We ran CCSD(T)//PBE0-D3(BJ) on the gas-phase reaction Ti(NMe2)3(NEt2) → Ti(NMe2)3 + NEt2 (remark: not checked against measurements) and found that its bond dissociation enthalpy at 298 K is 348.6 kJ/mol. We ran ωB97M-V//PBE0-D3(BJ) on the gas-phase reaction MgCl(OtBu) → MgCl + OtBu (remark: not checked against measurements) and found that its bond dissociation enthalpy at 298 K is 401.1 kJ/mol, its Gibbs energy of reaction at 298 K and 1 bar is 353 kJ/mol, its Gibbs energy of reaction at 500 K and 1 bar is 319 kJ/mol and its Gibbs energy of reaction at 700 K and 1 bar is 284 kJ/mol. We ran CCSD(T)//PBE0-D3(BJ) on the gas-phase reaction AlH2(OEt) → AlH2 + OEt (remark: not checked against measurements) and found that its bond dissociation enthalpy at 298 K is 489.1 kJ/mol. We ran CCSD(T)//PBE0-D3(BJ) on the gas-phase reaction GeH3I → GeH3 + I and found that its bond dissociation enthalpy at 298 K is 274.6 kJ/mol. We ran PBE0-D3(BJ) on the gas-phase reaction Si2H6 → SiH3 + SiH3 and found that its bond dissociation enthalpy at 298 K is 311.1 kJ/mol and its reaction entropy at 298 K and 1 bar is 160 J/(mol K). We ran PBE0-D3(BJ) on the gas-phase reaction MgPh2 → MgPh + Ph (remark: not checked against measurements) and found that its bond dissociation enthalpy at 298 K is 283.4 kJ/mol and its reaction entropy at 298 K and 1 bar is 168 J/(mol K). When the gas-phase reaction Si(allyl)(OMe)3 → Si(OMe)3 + allyl is calculated with ωB97M(2)//PBE0-D3(BJ) (remark: not checked against measurements), the bond dissociation enthalpy at 298 K is 343.3 kJ/mol. We ran CCSD(T)//PBE0-D3(BJ) on the gas-phase reaction Si(NCO)4 → Si(NCO)3 + NCO (remark: not checked against measurements) and found that its bond dissociation enthalpy at 298 K is 517.1 kJ/mol. When the gas-phase reaction ScFCl2 → ScCl2 + F is calculated with ωB97M-V//PBE0-D3(BJ) (remark: not checked against measurements), the bond dissociation enthalpy at 298 K is 642.4 kJ/mol, the Gibbs energy of reaction at 298 K and 1 bar is 604 kJ/mol, the Gibbs energy of reaction at 500 K and 1 bar is 577 kJ/mol and the Gibbs energy of reaction at 700 K and 1 bar is 550 kJ/mol. We ran PBE0-D3(BJ) on the gas-phase reaction Zn(CF3)2 → Zn(CF3) + CF3 (remark: the same calculation in ωB97M-V missed its lab check) and found that its bond dissociation enthalpy at 298 K is 274.5 kJ/mol and its reaction entropy at 298 K and 1 bar is 177 J/(mol K). When the gas-phase reaction TiCp2F2 → TiCp2F + F is calculated with ωB97M-V//PBE0-D3(BJ), the bond dissociation enthalpy at 298 K is 439.7 kJ/mol, the Gibbs energy of reaction at 298 K and 1 bar is 394 kJ/mol, the Gibbs energy of reaction at 500 K and 1 bar is 363 kJ/mol and the Gibbs energy of reaction at 700 K and 1 bar is 332 kJ/mol. We ran ωB97M-V//PBE0-D3(BJ) on the gas-phase reaction Ag(thd) → Ag + thd (thd: 2,2,6,6-tetramethyl-3,5-heptanedionato) (remark: not checked against measurements) and found that its bond dissociation enthalpy at 298 K is 250.7 kJ/mol, its Gibbs energy of reaction at 298 K and 1 bar is 204 kJ/mol, its Gibbs energy of reaction at 500 K and 1 bar is 171 kJ/mol and its Gibbs energy of reaction at 700 K and 1 bar is 139 kJ/mol. We ran CCSD(T)//PBE0-D3(BJ) on the gas-phase reaction GeCl4 → GeCl3 + Cl and found that its bond dissociation enthalpy at 298 K is 371.3 kJ/mol. When the gas-phase reaction TaCl5(SMe2) → TaCl5 + Me2S is calculated with r2SCAN-D4//PBE0-D3(BJ) (remark: not checked against measurements), the bond dissociation enthalpy at 298 K is 85.2 kJ/mol. When the gas-phase reaction SnH3I → SnH2I + H is calculated with ωB97M-V//PBE0-D3(BJ), the bond dissociation enthalpy at 298 K is 304.9 kJ/mol, the Gibbs energy of reaction at 298 K and 1 bar is 268 kJ/mol, the Gibbs energy of reaction at 500 K and 1 bar is 242 kJ/mol and the Gibbs energy of reaction at 700 K and 1 bar is 215 kJ/mol. We ran CCSD(T)//PBE0-D3(BJ) on the gas-phase reaction TeMeI → TeMe + I (remark: spin-orbit coupling is treated only roughly) and found that its bond dissociation enthalpy at 298 K is 162.4 kJ/mol. When the gas-phase reaction Si(NMe2)3(OEt) → Si(NMe2)2(OEt) + NMe2 is calculated with r2SCAN-D4//PBE0-D3(BJ) (remark: not checked against measurements), the bond dissociation enthalpy at 298 K is 379.7 kJ/mol. We ran ωB97M(2)//PBE0-D3(BJ) on the gas-phase reaction Zr(vinyl)(NMe2)3 → Zr(NMe2)3 + vinyl (remark: not checked against measurements) and found that its bond dissociation enthalpy at 298 K is 350.9 kJ/mol. We ran ωB97M(2)//PBE0-D3(BJ) on the gas-phase reaction MoCl4(NCMe)2 → MoCl4(NCMe) + MeCN (NCMe: acetonitrile) (remark: this method missed its lab check) and found that its bond dissociation enthalpy at 298 K is 51.7 kJ/mol. When the gas-phase reaction Ge(SH)4 → Ge(SH)3 + SH is calculated with CCSD(T)//PBE0-D3(BJ) (remark: not checked against measurements), the bond dissociation enthalpy at 298 K is 302.2 kJ/mol. When the gas-phase reaction LaCp2(NH2) → LaCp2 + NH2 is calculated with ωB97M-V//PBE0-D3(BJ) (remark: not checked against measurements), the bond dissociation enthalpy at 298 K is 404.5 kJ/mol, the Gibbs energy of reaction at 298 K and 1 bar is 368 kJ/mol, the Gibbs energy of reaction at 500 K and 1 bar is 342 kJ/mol and the Gibbs energy of reaction at 700 K and 1 bar is 316 kJ/mol. When the gas-phase reaction ZnMePh → ZnMe + Ph is calculated with ωB97M(2)//PBE0-D3(BJ) (remark: not checked against measurements), the bond dissociation enthalpy at 298 K is 355.7 kJ/mol. When the gas-phase reaction As(hmds)3 → As(hmds)2 + hmds (hmds: bis(trimethylsilyl)amido) is calculated with ωB97M-V//PBE0-D3(BJ) (remark: not checked against measurements), the bond dissociation enthalpy at 298 K is 245.4 kJ/mol, the Gibbs energy of reaction at 298 K and 1 bar is 159 kJ/mol, the Gibbs energy of reaction at 500 K and 1 bar is 101 kJ/mol and the Gibbs energy of reaction at 700 K and 1 bar is 45 kJ/mol. We ran ωB97M(2)//PBE0-D3(BJ) on the gas-phase reaction CuCp(PEt3) → CuCp + PEt3 (remark: this method missed its lab check) and found that its bond dissociation enthalpy at 298 K is 254.0 kJ/mol. We ran ωB97M(2)//PBE0-D3(BJ) on the gas-phase reaction Hf(NMe2)3(O2CH) → Hf(NMe2)3 + O2CH (remark: not checked against measurements; the functionals disagree widely) and found that its bond dissociation enthalpy at 298 K is 575.5 kJ/mol. When the gas-phase reaction Si(NHiPr)(OMe)3 → Si(OMe)3 + NHiPr is calculated with r2SCAN-D4//PBE0-D3(BJ) (remark: not checked against measurements), the bond dissociation enthalpy at 298 K is 424.7 kJ/mol. When the gas-phase reaction TiH(NMe2)3 → TiH(NMe2)2 + NMe2 is calculated with CCSD(T)//PBE0-D3(BJ) (remark: not checked against measurements), the bond dissociation enthalpy at 298 K is 365.4 kJ/mol. When the gas-phase reaction MgCl(NMe2) → MgCl + NMe2 is calculated with ωB97M(2)//PBE0-D3(BJ) (remark: not checked against measurements), the bond dissociation enthalpy at 298 K is 270.3 kJ/mol. When the gas-phase reaction P(NEt2)3 → P(NEt2)2 + NEt2 is calculated with PBE0-D3(BJ) (remark: not checked against measurements), the bond dissociation enthalpy at 298 K is 261.8 kJ/mol and the reaction entropy at 298 K and 1 bar is 227 J/(mol K). When the gas-phase reaction Hf(CF3)(NMe2)3 → Hf(NMe2)3 + CF3 is calculated with ωB97M(2)//PBE0-D3(BJ) (remark: not checked against measurements), the bond dissociation enthalpy at 298 K is 365.8 kJ/mol. When the gas-phase reaction Zr(CF3)(OMe)3 → Zr(CF3)(OMe)2 + OMe is calculated with PBE0-D3(BJ) (remark: not checked against measurements; a species has a lower, rearranged form), the bond dissociation enthalpy at 298 K is 461.1 kJ/mol and the reaction entropy at 298 K and 1 bar is 173 J/(mol K). We ran ωB97M(2)//PBE0-D3(BJ) on the gas-phase reaction W(SiMe3)F5 → WF5 + SiMe3 (remark: not checked against measurements) and found that its bond dissociation enthalpy at 298 K is 197.5 kJ/mol.